crystal; symmetry; case; functional; remark; surface energy per unit area [J/m2]
cubic CsBaIrH₆; F-43m; (1 1 0) face, 8.8 Å film; rSCAN; doubtful: it includes the strain energy of another functional's geometry; 0.27
monoclinic GaAl₂PSb₂; Cm; (0 1 0) face, 10.5 Å film; WC; doubtful: it includes the strain energy of another functional's geometry; 0.65
orthorhombic Ta₅Sn; Cmmm; (0 1 0) face, 20.5 Å film; PET-OMat-S (machine-learned potential); -; 2.81
tetragonal CaNi₄Sn₂; I4/mcm; (1 0 1) face, 8.1 Å film; LDA; doubtful: it includes the strain energy of another functional's geometry; 1.54
TiFe2Al; Fm-3m; (110) surface, 8.1 Å film; r2SCAN; doubtful; 2.20
V4Pd; Fmmm; (100) surface, 10.7 Å film; r2SCAN; -; 2.54
orthorhombic Ba₅P₄; Cmce; (0 0 1) face, 16.7 Å film; PET-OMat-S (machine-learned potential); -; 0.33
Cd5SeTe4; I-4m2; (100) surface, 4.5 Å film; r2SCAN; -; 0.24